Computed values

crystal  space group  case  theory  result
MgCdZnTe3  P3m1  -  GLLB-SC  electron effective mass 0.12 m_e
SnPtSe4  C2/m  sheet, 1 layer  r²SCAN+SOC  E_vac − E_CBM 4.68 eV
In₂GaB₅N₈  Pm, #6  -  PBEsol  elastic-constant Debye temperature T_D 597.9 K
ZnBeSe₂  R3m, #160  neutral missing zinc atom, 28-atom cell  r²SCAN  mean radial displacement of the defect's first coordination shell (positive outward) -0.143 Å; displacement d_max of the most displaced host atom 0.200 Å